DFT results

Calculations on Sn₂SrO₃ (Pcca) with r2SCAN yield an electronic permittivity by r2SCAN of 3.92.

With r2SCAN, we obtain for Zn₂SeS (P4̄m2) an electronic permittivity by r2SCAN of 5.91.

Calculations on NASICON-type NaTi₂As₃O₁₂ with r2SCAN yield an electronic permittivity by r2SCAN of 3.66.

With r2SCAN, we obtain for Al₄CdAs₄S (R3m) an electronic permittivity by r2SCAN of 7.64.

With r2SCAN, we obtain for SrSi₇As₁₀ (P1) an electronic permittivity by r2SCAN of 11.52.

Calculations on Mo₂RuSe₄ (P1̄) with r2SCAN yield an electronic permittivity by r2SCAN of 15.59.

Calculations on BiAuO2 (C2/c) with r2SCAN yield an electronic permittivity by r2SCAN of 6.44.

Calculations on Al2Se3 (Cc) with r2SCAN yield an electronic permittivity by r2SCAN of 5.40.

With r2SCAN, we obtain for As₂Se₂S (C2/m) an electronic permittivity by r2SCAN of 14.41.

Calculations on AlSiS (R-3m) with r2SCAN yield an electronic permittivity by r2SCAN of 6.54.

With r2SCAN, we obtain for pyrite-type CdSe₂ (Pa3̄) an electronic permittivity by r2SCAN of 8.88.

Calculations on ZnMgSi₂Sb₄ (I4̄) with r2SCAN yield an electronic permittivity by r2SCAN of 12.88.